Simulation summary

crystal; system; functional; remark; result
a-SiO2 with a surface OH coverage of 4.1 per nm²; reaction O-H* + SiH3Cl → O-SiH3* + HCl, lateral cell area: 1.45 nm²; rev-vdW-DF2//r2SCAN+rVV10; "r2SCAN+rVV10 missed its lab check on barriers; one patch of a glass that a learned potential made; the adsorbed and transition states count from slightly different forms of the surface; the reference surface relaxed to a lower form; the slab has a lower form"; activation barrier (from the adsorbed state) 1.01 eV
antipolar orthorhombic (Pbca) Hf0.5Zr0.5O2 doped with 6.25 cat.% Ti; Hf15Zr15Ti2O64 SQS supercell, one configuration, matched to the polar phase's (001) plane at -1% biaxial strain, own lowest-energy orientation; r2SCAN+rVV10; not checked against measurements; energy relative to the polar Pca21 film -20.2 meV per formula unit
the reaction 3 Ir(Me-amd)(CO)2(g) + 10 SiH3Cl(g) → Ir3Si5(s) + 3 CH3CHNCH3(g) + 5 SiCl2(g) + 3 HCN(g) + 6 CO(g) + 33/2 H2(g); Me-amd: N,N'-dimethylacetamidinate; ωB97M-V with measured sublimation enthalpies and rev-vdW-DF2's formation energy of the solid; this method missed its lab check; reaction enthalpy at 298 K 7.25 eV
bare (111) face of copper; (dimethylamino)trimethylsilane adsorbed, lateral cell area: 0.88 nm²; transition-state theory on optB88-vdW//r2SCAN+rVV10; not checked against measurements; "Arrhenius activation energy of molecular desorption (250 °C) 0.73 eV; log10 of the rate constant of molecular desorption in s⁻¹ (150 °C) 9.2; log10 of the rate constant of molecular desorption in s⁻¹ (250 °C) 10.9; log10 of the rate constant of molecular desorption in s⁻¹ (350 °C) 12.0; log10 of the rate constant of molecular desorption in s⁻¹ (450 °C) 12.8"